Computed values

We ran GGA-PBE on Sr2TiPbO6 (P4/mmm) and found that its bulk elastic modulus is 133 GPa.